Calculated properties

| Formula | Space group | Theory | Formation enthalpy [eV per atom] |
|---|---|---|---|
| Na5InSe2S2 | P21 | vdW-DF-cx | -1.14 |